First-principles data

We ran DFT-r2SCAN on an In atom (bonded to 6 O; 3.66 Å from the defect) at interstitial H (charge -1; as H on metal; nearest metals Zn at 1.6 Å, Zn at 1.7 Å, Ga at 2.5 Å, Ga at 2.8 Å and In at 3.5 Å) in InGaZnO4 with an amorphous structure (remark: not checked against measurements; a learned potential made the glass; usually not the lowest form at this charge; includes a lasting rearrangement of the glass; without the cell's charged background, about 0.2 eV higher per unit of positive charge; with the core hole its sign may differ) and found that its initial-state In 1s binding-energy shift (relative to its element's mean in the defect-free film) is 0.29 eV and its initial-state In 1s binding-energy shift (relative to the same atom without the defect) is -0.43 eV.
When a Zn atom (bonded to 4 O at 1.93 to 2.00 Å) (the higher in coupling of 2 such) in amorphous In-Zn oxide (In:Zn = 1:5) (defect-free, quenched sample 2) is calculated with LAK on r2SCAN geometries (remark: such values missed their lab check; a learned potential made the glass), the quadrupole coupling C_Q of ⁶⁷Zn is 15.4 MHz.
We ran RPBE//r2SCAN+rVV10 on the reaction O(surface) + 2 HF(g) → 2 F(surface) + H2O(g) on initially clean bixbyite In2O3(111) with 6.8 O atoms per nm² each replaced by 2 F (periodic surface cell, 1.78 nm² in area) (remark: not checked against measurements; a rebuilt layer, which a real surface needn't reach) and found that its mean reaction energy (from zero up to this coverage) is -1.03 eV and its mean reaction energy (from 5.1 per nm² up to this coverage) is -0.83 eV.
When an In atom (bonded to 6 O; 2.91 Å from the defect) at interstitial H (charge -1; as a hydroxyl; nearest metals Zn at 2.5 Å, Zn at 2.5 Å, Zn at 2.7 Å, In at 2.9 Å and Zn at 3.1 Å) in a-In-Zn-O (cation ratio In:Zn = 1:2) is calculated with LAK on r2SCAN geometries (remark: such values missed their lab check, which had only other elements; a learned potential made the glass; it may ionize in a larger cell; metals trap two of the electrons, and in HSE06 such forms are almost never as stable as charge +1; includes a lasting rearrangement of the glass), the quadrupole coupling C_Q of ¹¹⁵In is 248 MHz.
We ran LAK on r2SCAN geometries on an O atom (bonded to 3 In and 1 Zn at 1.95 to 2.31 Å) in amorphous In-Ga-Zn oxide (In:Ga:Zn = 5:1:3) (defect-free, quenched sample 2) (remark: such values missed their lab check; a learned potential made the glass) and found that its quadrupole coupling C_Q of ¹⁷O is 1.67 MHz.
We ran r2SCAN on HSE06 geometries on interstitial C in diamond cubic Si (Fd-3m) (charge -1, spin 1/2, about Cs symmetry, nucleus: Si with 4 Si at 2.36 to 2.44 Å, 5.72 Å from the atom with the most spin) and found that its net spin on the atom (in its Voronoi cell) is 0.042 electrons.
We ran transition-state theory on optB88-vdW//r2SCAN+rVV10 on tetrakis(dimethylamido)zirconium adsorbed on Cu2O(100) with bridging OH at an areal density of 5.6/nm², standing in for copper's native oxide (1.43 nm² supercell, gas pressure 10 Pa) (remark: not checked against measurements; includes a rearrangement of the surface) and found that its log10 of the equilibrium fractional coverage by the intact molecule, ignoring reactions (250 °C) is -5.3.
When CH3CH on Si-terminated Mo5Si3(110) is calculated with RPBE//rev-vdW-DF2 (remark: the same calculation in rev-vdW-DF2 missed its lab check), the formation energy (against CH4(g) and H2(g)) is 1.74 eV.
We ran r2SCAN+rVV10 on the ligand transfer F* + Hacac → acac* + HF, which hands acac to a top La atom (originally bonded to 9 F) on (0001) LaF3 (periodic surface cell, 1.33 nm² in area) (remark: other bonds change too; the product has a lower form) and found that its length of the new O-La bond in the product is 2.50 Å.
When the reaction Hf* + 4 F* + 2 Hacac(g) → Hf vacancy + HfF2(acac)2(g) + 2 HF(g) at a top Hf atom (originally bonded to 6 F) on amorphous HfF4 model (periodic surface cell, 1.39 nm² in area) is calculated with RPBE//r2SCAN+rVV10 (remark: r2SCAN+rVV10 missed its lab check on which materials etch; one site of one small amorphous model), the overall reaction energy per atom removed is 0.89 eV.
We ran DFT-r2SCAN on Mg(i) diffusion in gallium monoarsenide (path: the lowest for long-range travel, charge +2) (remark: a rival form or path lies close; this method missed its lab check) and found that its lowest principal value of the saddle's elastic dipole less the ground state's orientation average (positive if it expands the crystal) is -1.6 eV, its middle principal value of the saddle's elastic dipole less the ground state's orientation average (positive if it expands the crystal) is 3.2 eV and its highest principal value of the saddle's elastic dipole less the ground state's orientation average (positive if it expands the crystal) is 3.2 eV.
We ran HISS on As on Hf's site in monoclinic HfO2 (P21/c) (net spin 0 μB at charge +1 and 1 μB at charge 0) (remark: one charge is never the lowest (negative U); this method missed its lab check) and found that its transition level above valence band (+1/0) is 3.44 eV and its transition level below conduction band (+1/0) is 3.13 eV.
When S at the Mo(110)/α-quartz SiO2(0001) coincidence interface with O-terminated SiO2 (most stable interstitial site, one solute atom per 1.19 nm², matched at 17:6 surface cells, rotated by 4.7°, SiO2 strained by -0.9% and -4.3%) is calculated with DFT-r2SCAN (remark: not checked against measurements; an idealized interface, with no sites tried inside the SiO2; the partner has distorted), the segregation energy from a substitutional site in bulk Mo (negative if bound) is -2.60 eV.
When Mo/Mo(110), single adatom at a close-packed step with alternating Mo and W edge atoms is calculated with RPBE (remark: the added element's arrangement is assumed), the energy at the step's foot relative to the terrace is -0.568 eV.
When gaseous IrMeCl2 (name: dichloro(methyl)iridium) is calculated with binary-encounter-Bethe (BEB) theory on Hartree-Fock orbitals with an ωB97M-V threshold (remark: not checked against measurements; Hartree-Fock's electronic state may differ from DFT's), the total electron-impact ionization cross section at 10 eV is 0.0336 Å², the total electron-impact ionization cross section at 12 eV is 0.250 Å², the total electron-impact ionization cross section at 15 eV is 1.61 Å², the total electron-impact ionization cross section at 20 eV is 4.81 Å², the total electron-impact ionization cross section at 30 eV is 9.31 Å² and the total electron-impact ionization cross section at 50 eV is 13.0 Å².
When CCCCC(a) → CCC(a) + C2(a), CoAl(110), Al/Co termination is calculated with harmonic transition-state theory on RPBE//rev-vdW-DF2, the log10 of the forward rate constant in s⁻¹ (200 °C) is -0.4, the log10 of the forward rate constant in s⁻¹ (300 °C) is 2.0 and the log10 of the forward rate constant in s⁻¹ (400 °C) is 3.6.